Computed values

Crystal & Symmetry & Method & Lowest optical phonon at the zone centre (negative if imaginary) [cm⁻¹] \\
\hline
As1 Ga1 O1 Zn1 & Pca2₁ & PBEsol & 65.31 \\